Calculated properties

Pd2PtF9 in P321 by r²SCAN (remark: doubtful: it includes the strain energy of another functional's geometry) → energy of mixing from PdF3 and PtF3 in the P321 structure -39.26 meV/atom